First-principles data

IrF6 adsorbed on Si-precovered Ir(111) with 7.8 Si atoms per nm², A = 1.03 nm² | rev-vdW-DF2 (remark: the surface itself rearranges; an adsorbed state may be short-lived; it may split as it lands) | q_ads (Bader) -2.49 e | adsorbate-induced work function change 1.44 eV | highest harmonic wavenumber of the adsorbate 641 cm-1
OH on clean MgO(100), undissociated, 0.71 molecules/nm² | r2SCAN+rVV10 | adsorbate net charge from Bader analysis -0.49 e | ΔE_vac on adsorption 0.03 eV | absolute Hirshfeld spin moment of the adsorbate 0.48 μB
CHCHCCO_ads on ruthenium (10-15) | rev-vdW-DF2 | q_ads (Bader) -1.29 e | work function change upon adsorption at one adsorbate per 1.35 nm² -0.11 eV | highest harmonic wavenumber of the adsorbate 3000 cm-1
N2O adsorbed on amorphous SiO2 with 4.1 Si-CH3 per nm², coverage 0.69 per nm², intact | r2SCAN+rVV10 (remark: one small patch, and a learned potential made the glass) | adsorbate net charge from Bader analysis -0.01 e | ΔE_vac on adsorption 0.04 eV
Zr(NMe2)4 adsorbed on bare InP(110), undissociated, 0.68 molecules/nm² | r2SCAN+rVV10 | adsorbate net charge from Bader analysis 0.13 e | ΔE_vac on adsorption -1.04 eV
H2S adsorbate on a substrate-free MoS2 monolayer, undissociated, 0.72 molecules/nm² | r2SCAN+rVV10 | adsorbate net charge from Bader analysis 0.02 e | ΔE_vac on adsorption 0.05 eV
Ni(CH2CCH2)* on the Ni-terminated δ-Ni2Si(100) surface (axes b < a < c) | rev-vdW-DF2 | q_ads (Bader) -0.26 e | work function change upon adsorption at one adsorbate per 1.05 nm² -0.50 eV | highest harmonic wavenumber of the adsorbate 3102 cm-1
atomic I adsorbed on Si-terminated tetragonal MoSi2(112) precovered with 7.3 Si per nm², 1.24 nm² cell | rev-vdW-DF2 (remark: the surface itself rearranges; the layer rearranges into a lower form than its reference; the search may have missed a lower arrangement of the layer) | q_ads (Bader) -0.44 e | adsorbate-induced work function change 0.06 eV | highest harmonic wavenumber of the adsorbate 127 cm-1
AlMe3 adsorbed on chlorinated monoclinic HfO2(-111), with 2.3 terminal Cl and 6.9 bridging Cl per nm², undissociated, 0.76 molecules/nm² | r2SCAN+rVV10 | adsorbate net charge from Bader analysis 0.01 e | ΔE_vac on adsorption 0.45 eV
Hf(NEt2)4 adsorbed on TiN(111), with a full layer of NH in the places of the next N, undissociated, 0.68 molecules/nm² | r2SCAN+rVV10 (remark: an idealized termination) | adsorbate net charge from Bader analysis 0.00 e | work function shift upon adsorption 0.06 eV
OH adsorbed on Cl-terminated Si(111), with one Cl on each top Si atom, undissociated, 0.87 molecules/nm² | r2SCAN+rVV10 (remark: some Bader basins are ill defined) | adsorbate net charge from Bader analysis -0.93 e
C2H5_ads on nickel (111) | rev-vdW-DF2 | q_ads (Bader) -0.25 e | work function change upon adsorption at one adsorbate per 0.85 nm² -0.63 eV | highest harmonic wavenumber of the adsorbate 3011 cm-1
AlMe2Cl adsorbed on bare θ-TaN(0001), ending in Ta, coverage 1.12 per nm², intact | r2SCAN+rVV10 (remark: the surface is metastable, as it has a lower form; at best metastable, as a reacted form is lower in r2SCAN+rVV10) | adsorbate net charge from Bader analysis -0.63 e | work function shift upon adsorption -0.87 eV
Mo(110) with adsorbed SiH4 and no other surface species or termination layer, undissociated, 0.89 molecules/nm² | r2SCAN+rVV10 (remark: partly dissociated, with a bond stretched by over 18%; at best metastable, as a reacted form is lower in r2SCAN+rVV10) | adsorbate net charge from Bader analysis -0.73 e | work function shift upon adsorption -0.13 eV
hexafluorobutadiene adsorbed on bare monoclinic ZrO2(-111), coverage 0.75 per nm², intact | r2SCAN+rVV10 (remark: at best metastable, as a reacted form is lower in r2SCAN+rVV10) | adsorbate net charge from Bader analysis -0.19 e | ΔE_vac on adsorption 0.23 eV
HfCl4 adsorbed on GaN(0001) with NH2 on 3/4 of the top Ga atoms and NH3 on the remaining 1/4, undissociated, 0.95 molecules/nm² | r2SCAN+rVV10 (remark: the slab has an unscreened polarization field) | adsorbate net charge from Bader analysis -0.22 e | ΔE_vac on adsorption 2.43 eV